Calculated properties

Calculations on W$_2$PSe$_4$Cl$_3$ [R3, No. 146] with r²SCAN+rVV10 yield a crystallographic density D$_x$ of 5.53 g/cm^3, an E$_{compound}$ − E$_{competing}$ phases of 20 meV per atom and an atomisation energy per atom of 4.21 eV per atom. Calculations on Na$_2$BaSb$_4$O$_8$ [P-4, No. 81] with r²SCAN yield a crystallographic density D$_x$ of 3.79 g/cm^3 and an atomisation energy per atom of 4.18 eV per atom. Calculations on bismuth oxyfluoride [R-3m, No. 166] with r²SCAN yield a crystallographic density D$_x$ of 8.72 g/cm^3 and an atomisation energy per atom of 3.91 eV per atom. Measurements on BiOF (zavaritskite, P4/nmm) find a density of 9 g/cm³ (measured specific gravity). With r²SCAN+rVV10, we obtain for β-sodium azide a crystallographic density D$_x$ of 1.93 g/cm^3 and an atomisation energy per atom of 4.05 eV per atom. In the lab, NaN3 (R-3m) shows a density of 1.846 g/cm³ (F5_1, trigonal). Calculations on Ba$_3$Tm$_2$UO$_9$ [C2/c, No. 15] with r²SCAN yield a crystallographic density D$_x$ of 7.83 g/cm^3 and an E$_{compound}$ − E$_{competing}$ phases of -31 meV per atom. With r²SCAN, we obtain for GeSiO$_4$ [I4$_1$md, No. 109] a crystallographic density D$_x$ of 5.34 g/cm^3, an E$_{compound}$ − E$_{competing}$ phases of 97 meV per atom and an atomisation energy per atom of 5.64 eV per atom. With r²SCAN, we obtain for LuMg$_2$Ga$_2$ [I4/mmm, No. 139] a crystallographic density D$_x$ of 5.87 g/cm^3, an E$_{compound}$ − E$_{competing}$ phases of 41 meV per atom, an atomisation energy per atom of 3.04 eV per atom and a density of states at the Fermi level of 0.29 per eV per atom. With r²SCAN, we obtain for Be$_4$TlAs$_3$ [P4/mmm, No. 123] a crystallographic density D$_x$ of 5.54 g/cm^3, an atomisation energy per atom of 3.38 eV per atom and a density of states at the Fermi level of 0.01 per eV per atom.